Formula  Case  Theory  Remark  Result
amorphous SiO2 with 4.1 OH per nm²  reaction O-H* + O-Al(NMe2)2* → (O)2Al(NMe2)* + HNMe2 (later ligand exchange; following O-H* + Al(NMe2)3 → O-Al(NMe2)2* + HNMe2; the grafted Al is bonded to one O and one OH of the surface), 1.45 nm² cell  RPBE//r2SCAN+rVV10  not checked against measurements; one patch of a glass that a learned potential made  best-site reaction energy to the separated products -0.30 eV
reaction MoCp2* + O* → Mo(cyclo[CCHCHCHCH])(Cp)* + OH* on Mo(111)  -  rev-vdW-DF2  this method puts whole depositions too far uphill; an adsorbate's ring lies on the surface, and has nearly left its metal  reaction energy E_rxn, non-interacting separate adsorbates 0.28 eV
reaction Ru(acac)2(CO)2* → Ru(acac)(CO)2* + acac* on Ru(10-11)  acac: acetylacetonate  optB88-vdW//rev-vdW-DF2  this method puts whole depositions too far uphill  reaction energy E_rxn, non-interacting separate adsorbates -1.22 eV
reaction Hf(MeCp)(NH2)* → Hf(NH2)* + (MeCp)* on Hf/N-terminated HfN(100)  -  optB88-vdW//rev-vdW-DF2  this method puts whole depositions too far uphill  reaction energy E_rxn, non-interacting separate adsorbates 1.25 eV
(0001) surface of β-Si3N4 covered with NH2 (6.0 nm⁻²) and NH (6.0 nm⁻²)  reaction N-Si(NCO)3* + NH3 → N-Si(NCO)2(NH2)* + HNCO (co-reactant's ligand exchange; following N-H* + Si(NCO)4 → N-Si(NCO)3* + HNCO; the grafted Si is bonded to one NH of the surface), computational cell spanning 1.50 nm^2  RPBE//r2SCAN+rVV10  not checked against measurements; other bonds change too  E_rxn (non-interacting reactants to non-interacting products) 0.21 eV
surface reaction between adsorbed Rh(acac)2 and O yielding Rh(acac)* and CH3C(O)2CHC(CH3)O* at Rh(100)  acac: acetylacetonate  optB88-vdW//rev-vdW-DF2  this method puts whole depositions too far uphill  reaction energy E_rxn, non-interacting separate adsorbates 0.48 eV
monoclinic HfO2(-111) with hydroxyl coverages of 2.3 OH/nm² (terminal) and 2.3 OH/nm² (bridging)  reaction O-H* + NiCp2 → O-Ni(C5H5)* + CpH (first ligand exchange), 1.31 nm² simulation cell  HSE06-D3(BJ)//r2SCAN+rVV10  not checked against measurements; a structure isn't fully relaxed  reaction energy with both reactants and products at infinite separation 0.17 eV; energy of desorption of the gaseous product 0.66 eV
slab of Ge(111) whose top-layer atoms are each capped with one H  etch step (*Ge)GeF3 → *GeF + GeF2(g) (GeF2 leaving), lateral cell size: 1.25 nm²  rev-vdW-DF2//r2SCAN+rVV10  r2SCAN+rVV10 missed its lab check on desorption  energy of reaction to form the isolated products 0.87 eV
hydroxylated (010) surface of β-Ga2O3 with terminal and bridging OH densities of 5.8 and 5.8 nm⁻², respectively  reaction O-Sn(iPr)(NMe2)2* + H2O → O-Sn(iPr)(NMe2)(OH)* + HNMe2 (co-reactant's ligand exchange; following O-H* + Sn(iPr)(NMe2)3 → O-Sn(iPr)(NMe2)2* + HNMe2; the grafted Sn is bonded to one O and two OH of the surface), 1.37 nm² simulation cell  ωB97M-V//r2SCAN+rVV10  not checked against measurements; other bonds change too; the reference surface relaxed to a lower form  reaction energy with both reactants and products at infinite separation 0.41 eV; energy of desorption of the gaseous product 0.73 eV
elementary step SiI3OCH(CH3)2* → CH3CH(CH3)O* + SiI3* on Ti5Si3(0001) with mixed Si/Ti termination  -  r2SCAN+rVV10//rev-vdW-DF2  not checked against measurements; run without spin, with rev-vdW-DF2's change with spin added; the program warned about an electronic state; an adsorbate has partly split  reaction energy E_rxn, non-interacting separate adsorbates -2.23 eV
the reaction Al(CH3CH(CH2)CH3)(Cp)* → Al(Cp)* + CH3CH(CH2)CH3* on Al-terminated NiAl(100)  -  rev-vdW-DF2  this method puts whole depositions too far uphill; an adsorbate's ring lies on the surface, and has nearly left its metal  reaction energy E_rxn, non-interacting separate adsorbates -0.35 eV
reaction Al(C2H5)2(Cp)* → Al(C2H5)2* + (Cp)* on Al/Cu-terminated η2-CuAl(001) (axes b < c < a)  -  RPBE//rev-vdW-DF2  this method puts whole depositions too far uphill; an adsorbate's ring lies on the surface, and has nearly left its metal  reaction energy E_rxn, non-interacting separate adsorbates -0.65 eV